| Crystal | Symmetry | System | Functional | Remark | Result |
|---|---|---|---|---|---|
| indium monophosphide | F-43m | ordered substitutional alloy with C occupying 1/8 of the In sites, neutral In7CP8 cell of symmetry F-43m, in shear on (111) along [11-2], other stresses relaxed | GGA-PBEsol | not checked against measurements; earlier instabilities weren't tested | theoretical shear strength at the first true-stress peak 1.92 GPa; γ_eng at τ_peak 16.1 % |
| Ta | Im-3m | in shear on (112) along [-1-11], other stresses relaxed | r²SCAN | this method missed its lab check; in r2SCAN an instability sets in before the peak | theoretical shear strength at the first true-stress peak 6.19 GPa; theoretical shear strength normalised by the shear modulus 0.109 |
| gallium monoarsenide | F-43m | ordered substitutional alloy with Be occupying 1/8 of the Ga sites, neutral Ga7BeAs8 cell of symmetry F-43m, in shear on (111) along [11-2], other stresses relaxed | r²SCAN | not checked against measurements; earlier instabilities weren't tested | theoretical shear strength at the first true-stress peak 6.70 GPa; γ_eng at τ_peak 38.5 %; relative change in ideal shear strength τ_max vs. the pure host 5.5 % |
| ZnO | P63mc | wurtzite structure, in shear on (0001) along [2-1-10], other stresses relaxed | GGA-PBEsol | the same calculation in r2SCAN missed its lab check | theoretical shear strength at the first true-stress peak 6.82 GPa |
| SiC | P63mc | 4H polytype, in shear on (0001) along [1-100], other stresses relaxed | RPBE | the same calculation in r2SCAN missed its lab check | theoretical shear strength at the first true-stress peak 29.8 GPa |
| copper | Fm-3m | in shear on (001) along [110], other stresses relaxed | RPBE | the same calculation in r2SCAN missed its lab check; in r2SCAN an instability sets in before the peak | theoretical shear strength at the first true-stress peak 8.21 GPa |
| AlN | P63mc | ordered alloy with Sc on 1 of 8 Al sites, wurtzite structure, neutral Al7ScN8 cell of symmetry P3m1, in shear on (10-10) along [-12-10], other stresses relaxed | HSE06 on r²SCAN geometries | not checked against measurements; earlier instabilities weren't tested | τ_ideal (est. at r2SCAN γ_peak) 13.4 GPa |
| ceric oxide | Fm-3m | fluorite-type structure, in shear on (001) along [110], other stresses relaxed | RPBE | the same calculation in r2SCAN missed its lab check; in r2SCAN an instability sets in before the peak | theoretical shear strength at the first true-stress peak 6.60 GPa |